DFT-LDA run on Li2AgVS3Se in Cm finished: E_mix (ref. Ag3VS3Se and Li3VS3Se, both R3m) = -13.07 meV per atom